Calculated properties

Cu2SiSe2S (Cmc21) by r2SCAN → C11 121 GPa, C12 58.6 GPa, C13 43.8 GPa, C22 125 GPa, C23 44.6 GPa, C33 155 GPa
orthorhombic Ba5As2O2 (Ima2, No. 46) by r2SCAN+rVV10 and r2SCAN → C44 23.5 GPa, C55 15.9 GPa, C66 19.5 GPa
monoclinic AgMg2InSe4 (Cm, No. 8) by r2SCAN+rVV10 and r2SCAN → C11 66.6 GPa, C12 35.9 GPa, C13 36.4 GPa, C22 71.2 GPa, C23 39.9 GPa, C33 65.2 GPa
monoclinic Pb2NbO2(SeO3)2Cl (P21, No. 4) by r2SCAN → C46 10.0 GPa
CdZnSi2As4 (I-4) by r2SCAN → C16 0.1 GPa
tetragonal C9H20Br5N (I-4, No. 82) by r2SCAN+rVV10 and r2SCAN → C11 17.0 GPa, C12 12.5 GPa, C13 9.7 GPa, C33 19.6 GPa, C44 4.1 GPa, C66 7.0 GPa
monoclinic Sn(BF4)F (Cc, No. 9) by r2SCAN+rVV10 and r2SCAN → C11 74.0 GPa, C12 16.4 GPa, C13 18.5 GPa, C22 22.3 GPa, C23 12.3 GPa, C33 23.0 GPa
orthorhombic La3VO6 (Cmc21, No. 36) by r2SCAN+U and HSE06 → C11 186 GPa, C12 71.6 GPa, C13 88.7 GPa, C22 182 GPa, C23 86.5 GPa, C33 234 GPa
rhombohedral Cr4Se3S3 (R3, No. 146) by r2SCAN and PBEsol+U → C15 5.2 GPa
BiNiO3 (R3) by r2SCAN+U and HSE06 → C11 244 GPa, C12 126 GPa, C13 92.2 GPa, C33 166 GPa, C44 66.3 GPa, C14 -3.0 GPa
hexagonal AlSe (P-6m2, No. 187) by r2SCAN+rVV10 and r2SCAN → C11 101 GPa, C12 27.8 GPa, C13 9.4 GPa, C33 31.9 GPa, C44 8.3 GPa
CaAu2F12 (C2) by r2SCAN+rVV10 and r2SCAN → C46 -3.1 GPa
monoclinic Mg2Si2AsP3 (C2, No. 5) by r2SCAN → C11 119 GPa, C12 60.0 GPa, C13 39.4 GPa, C22 122 GPa, C23 54.9 GPa, C33 137 GPa
hexagonal YAlCO (P63mc, No. 186) by r2SCAN → C11 304 GPa, C12 80.1 GPa, C13 104 GPa, C33 285 GPa, C44 114 GPa
tetragonal Ag2InAlTe4 (I-4, No. 82) by r2SCAN+rVV10 and r2SCAN → C16 -0.3 GPa
Sr2ScGaS5 (Cmc21) by r2SCAN → C44 25.9 GPa, C55 40.7 GPa, C66 34.7 GPa